[DFT-LDA] AgInSn (F-43m) (remark: doubtful: it includes the strain energy of another functional's geometry): formation energy = -0.02 eV per atom
[HSE] In3Ga4As7 (P1): computed widest gap near the Fermi level = 0.760 eV, computed gap between filled and empty levels = 0.760 eV
[HISS] Ba2Pt2Al (R-3m), (11-20) slab, t_film = 6.5 Å: computed band gap = 0.00 eV
[r²SCAN] MgTiIrPt (I-4m2), (1 0 0) slab, t_film = 6.2 Å: density of states within about 0.2 eV of the Fermi level = 0.689 states/eV per atom
[r2SCAN-L] LaAgSeTe (P21/c), Te_Se^0, 32-atom supercell, elemental reference states (remark: doubtful: it includes the strain energy of another functional's geometry): formation energy = 0.90 eV
[GGA-PBEsol] Fe2Ir5Ni2, thin film exposing the (001) face, roughly 11 angstroms thick, using the ordered phase's crystallographic axes, outermost iron atoms replaced by copper: magnetic moment = 0.32 μB per atom
[HISS] MoRu6, (001) film, about 12 Å thick ({210} on the underlying cubic axes), with Ni for the outermost Ru: work function = 4.43 eV
[optPBE-vdW] CaMg4Ag2 (P42/mnm), V_Ca^0, 28-atom supercell: density of states within about 0.4 eV of the Fermi level = 0.416 states/eV per atom
[r²SCAN] Cu8Si (I4/mmm), (100) surface, 15.0 Å film: surface energy = 1.70 J/m²
[DFT-LDA] Y2ScN3 (P-3m1), (11-20) surface, 5.0 Å film: work function = 3.28 eV
[HISS] TaCo3 (I4/mmm): density of states within about 0.4 eV of the Fermi level = 0.285 states/eV per atom, spin polarisation near the Fermi level = -7.99 %, largest spin moment on one atom = 1.877 μB
[r²SCAN] TaNiB (Cmcm): lattice constant a = 3.268 Å, lattice constant b = 13.23 Å, lattice constant c = 3.055 Å, density = 12.60 g/cm³, mean distance to the nearest neighbour = 2.138 Å, shortest distance between two atoms = 1.791 Å
[HSE] NbRuRhAl, thin film exposing the (110) face, approximately 8 Å thick: density of states within about 0.2 eV of the Fermi level = 0.370 states/eV per atom
[r²SCAN] Pd3Sb2 (Ibam), neutral Sb vacancy, 30-atom cell: mean outward shift of the defect site's first shell of neighbours = 0.005 Å, largest shift of a host atom = 0.174 Å
[SevenNet-0 (machine-learned potential)] YHfN2 (R-3m): lowest optical phonon at the zone centre (negative if imaginary) = 112.4 cm⁻¹
[HSE] Pt2Pd3Cu (P4/mmm): density of states within about 0.4 eV of the Fermi level = 0.884 states/eV per atom
[GGA-PBEsol] Ti5CN4 (I4/mmm): bulk modulus = 295 GPa
[PET-OMAD-S (machine-learned potential)] Mg3Y3AuCu2 (P-62m): volume = 21.2 Å³ per atom
[rVV10] PdSnSe4 (C2/m), Te_Se (next to 2 Pd and 1 Sn), 1-in-24 replacement: computed gap between filled and empty levels = 0.000 eV
[GGA-PBEsol] orthorhombic beryllium silicon nitride, (1 0 0) slab, t_film = 5.0 Å: electron affinity = 2.83 eV
[optPBE-vdW] Pt7ZnSi2 (I4/mmm), (1 0 0) slab, t_film = 7.9 Å: computed band gap = 0.00 eV
[HSE] LiBi3O4At2 (Amm2), (1 1 0) slab, t_film = 4.0 Å: surface energy = 0.33 J/m²
[vdW-DF2] TaTiRu2Ni2Pt2 (Cmmm) (remark: doubtful: it includes the strain energy of another functional's geometry): energy of mixing from TaRuNiPt and TiRuNiPt in the Pmmm structure = -2.226 meV/atom
[r²SCAN] Ga2AsBi (I-42d), Ge_Bi, with 10% germanium: lattice constant a = 5.974 Å, lattice constant c = 11.86 Å, mean distance from the doped site to its 4 nearest neighbours = 2.463 Å